Calculations on the reaction O-[C3H9Si]* + ZrCp(NMe2)3 → O-Zr(C5H5)(NMe2)2* + [C3H9Si]NMe2 (ZrCp(NMe2)3 = (cyclopentadienyl)tris(dimethylamido)zirconium) at a full inhibitor layer of (dimethylamino)trimethylsilane (bound by SiMe3(NMe2) + H* → SiC3H9* + C2H7N; 2.5 per nm²), less one molecule per cell, on amorphous HfO2 with 6.7×10¹⁴ OH/cm² (1.19 nm² cell) with r2SCAN+rVV10 (remark: not checked against measurements; from a constrained structure, not a true saddle; one patch of a glass that a learned potential made) yield a saddle-point energy relative to the isolated reactants of 0.62 eV and a ΔE‡ (from the adsorbed state) of 1.76 eV.